r²SCAN+U+rVV10 gives Ca₂CuI₂O₂ in P4/mcc, No. 124 a calculated density of 4.56 g cm⁻³ and a formation energy ΔEcp relative to the most competing phases of 22 meV atom⁻¹.
r²SCAN+rVV10 predicts that K3GaSb2 in Ibam has a calculated density of 3.21 g cm⁻³, a formation energy ΔEcp relative to the most competing phases of 14 meV atom⁻¹ and a cohesive energy of 2.43 eV/atom.
r2SCAN meta-GGA gives V5Ag in P4/nmm a calculated density of 6.99 g cm⁻³, a cohesive energy of 4.33 eV/atom and a total DOS at the Fermi energy of 1.044 per eV per atom.
r2SCAN meta-GGA predicts that Co3Zn4 in I4/mmm has a calculated density of 8.38 g cm⁻³, a formation energy ΔEcp relative to the most competing phases of 70 meV atom⁻¹, a cohesive energy of 2.86 eV/atom and a total DOS at the Fermi energy of 0.39 per eV per atom.
r²SCAN+rVV10 gives BiSbTe in Pnma, No. 62 a calculated density of 7.67 g cm⁻³, a formation energy ΔEcp relative to the most competing phases of 64 meV atom⁻¹ and a cohesive energy of 2.70 eV/atom.
Measurements on Lu2PbS4 (phase not stated) find a density of 6.964 g/cm³ (orthorhombic, X-ray density). r2SCAN meta-GGA predicts that Lu₂PbS₄ in Fd3̄m, No. 227 has a calculated density of 6.03 g cm⁻³, a formation energy ΔEcp relative to the most competing phases of 48 meV atom⁻¹ and a cohesive energy of 5.12 eV/atom.
r²SCAN+rVV10 predicts that HgIn2GeN4 in I-42m has a calculated density of 8.06 g cm⁻³, a formation energy ΔEcp relative to the most competing phases of 166 meV atom⁻¹ and a cohesive energy of 3.64 eV/atom.
r2SCAN meta-GGA gives Ir₃Ni in I4/mmm, No. 139 a calculated density of 19.65 g cm⁻³, a formation energy ΔEcp relative to the most competing phases of 18 meV atom⁻¹, a cohesive energy of 6.50 eV/atom and a total DOS at the Fermi energy of 1.00 per eV per atom.
r2SCAN meta-GGA predicts that N₈Zr₇ in R3̄m, No. 166 has a calculated density of 6.79 g cm⁻³, a formation energy ΔEcp relative to the most competing phases of 71 meV atom⁻¹, a cohesive energy of 7.02 eV/atom and a total DOS at the Fermi energy of 0.23 per eV per atom.
r2SCAN meta-GGA gives AcRh2Si2 in P21/c a calculated density of 8.19 g cm⁻³, a formation energy ΔEcp relative to the most competing phases of -75 meV atom⁻¹, a cohesive energy of 5.82 eV/atom and a total DOS at the Fermi energy of 0.34 per eV per atom.
r2SCAN meta-GGA gives SbSc₃Si in P4/nmm, No. 129 a calculated density of 4.23 g cm⁻³, a formation energy ΔEcp relative to the most competing phases of 108 meV atom⁻¹, a cohesive energy of 4.66 eV/atom and a total DOS at the Fermi energy of 0.39 per eV per atom.
r2SCAN meta-GGA gives CO₆Sc₆ in R3̄m, No. 166 a calculated density of 4.22 g cm⁻³, a formation energy ΔEcp relative to the most competing phases of 134 meV atom⁻¹, a cohesive energy of 6.78 eV/atom and a total DOS at the Fermi energy of 0.31 per eV per atom.
r2SCAN meta-GGA predicts that BiO₁₆ScSn₆ in C2/m, No. 12 has a calculated density of 6.86 g cm⁻³, a formation energy ΔEcp relative to the most competing phases of 31 meV atom⁻¹ and a cohesive energy of 4.89 eV/atom.
r²SCAN+rVV10 gives SrSnAs2 in R-3m a calculated density of 5.65 g cm⁻³, a formation energy ΔEcp relative to the most competing phases of 172 meV atom⁻¹, a cohesive energy of 3.48 eV/atom and a total DOS at the Fermi energy of 0.19 per eV per atom.
r2SCAN meta-GGA predicts that TaRu2 in Immm has a calculated density of 14.12 g cm⁻³, a formation energy ΔEcp relative to the most competing phases of 310 meV atom⁻¹, a cohesive energy of 6.87 eV/atom and a total DOS at the Fermi energy of 1.29 per eV per atom.
PBE0 predicts that Ba₂₃NiO₃₀Sr₆ in P1, No. 1 has a calculated density of 5.78 g cm⁻³.
r2SCAN meta-GGA gives As₇Fe₆GeMn₂ in Pm, No. 6 a calculated density of 7.40 g cm⁻³, a formation energy ΔEcp relative to the most competing phases of 66 meV atom⁻¹ and a total DOS at the Fermi energy of 0.44 per eV per atom.
r2SCAN meta-GGA gives O₈SeSi₄ in P1, No. 1 a calculated density of 2.59 g cm⁻³, a formation energy ΔEcp relative to the most competing phases of 16 meV atom⁻¹ and a cohesive energy of 6.15 eV/atom.
r2SCAN meta-GGA gives NaPd₆Sc in P4/mmm, No. 123 a calculated density of 9.31 g cm⁻³, a cohesive energy of 4.17 eV/atom and a total DOS at the Fermi energy of 0.833 per eV per atom.
r²SCAN+rVV10 predicts that PtSnO4 in Pnma has a calculated density of 8.93 g cm⁻³, a formation energy ΔEcp relative to the most competing phases of 39 meV atom⁻¹ and a cohesive energy of 4.77 eV/atom.
r2SCAN meta-GGA gives RuTa₂ in P4/mmm, No. 123 a calculated density of 15.57 g cm⁻³, a cohesive energy of 7.72 eV/atom and a total DOS at the Fermi energy of 0.694 per eV per atom.
Measurements on Pd2Al3 (P-3m1) find a density of 6.132 g/cm³ (X-ray). r²SCAN+rVV10 predicts that delta-Pd2Al3 in P-3m1 has a calculated density of 6.18 g cm⁻³, a formation energy ΔEcp relative to the most competing phases of -34 meV atom⁻¹, a cohesive energy of 4.81 eV/atom and a total DOS at the Fermi energy of 0.22 per eV per atom.
r2SCAN meta-GGA gives NbMoO4 in I41md a calculated density of 6.13 g cm⁻³, a formation energy ΔEcp relative to the most competing phases of 48 meV atom⁻¹, a cohesive energy of 6.33 eV/atom and a total DOS at the Fermi energy of 0.18 per eV per atom.
r2SCAN meta-GGA gives B₂₄CsN₆Sb₆Sc₂₁ in P6̄2m, No. 189 a calculated density of 4.41 g cm⁻³, a cohesive energy of 5.86 eV/atom and a total DOS at the Fermi energy of 0.232 per eV per atom.